Calculated properties

Within r²SCAN on r²SCAN+rVV10 geometries, a C atom (in a molecule with no bond to the surface; bonded to 3 H and C; one of 2 alike) of intact adsorbed ZnEt2 on α-cristobalite SiO2(101) with 2.4 OSiMe3 and 2.4 OH per nm² (coverage 0.61 per nm²) (remark: one of several forms of this termination) is found to have a Bader charge of C (ground state) of 0.05 e, a Bader charge of C (with the core hole, counting its charge) of -1.09 e and an adsorbate's gain of Bader electrons with the core hole (which overstates the charge transfer) of 0.08.
Within rev-vdW-DF2, the reaction SiHCl3* → SiCl3* + H* on Co/Si-terminated CoSi(100) precovered with 1.9 (EtCp) per nm² (1.56 nm² cell) (remark: this method missed its lab check on clean surfaces' barriers; it binds differently on the clean surface; the clean surface's cell may differ in width; the clean surface's value is doubtful) is found to have an energy of the transition state less that on the clean surface, both relative to the gas of 1.03 eV.